First-principles data

| crystal | theory | remark | result |
|---|---|---|---|
| melt-quenched amorphous SnO2-Ga2O3-ZnO-In2O3 (molar ratio 39.2:17.6:30.1:13.1) | r2SCAN+rVV10 | a learned potential made the glass | density 6.083 g/cm³; Young's modulus 109.972 GPa; mean coordination of the cations 5.098; mean bond length 2.028 Å; formation energy -1.781 eV/atom |
| a-Fe70P17C7B6 | r2SCAN | a learned potential made the glass | density 6.96 g/cm³ |
| amorphous W50B37Si8Ta5 | r2SCAN | a learned potential made the glass | density 14.5 g/cm³ |
| melt-quenched amorphous Al2O3-SiO2-SrO (molar ratio 43.9:44.6:11.5) | a learned potential | - | density 2.812 g/cm³; number density 76.355 atoms/nm³; mean coordination of the cations 4.447 |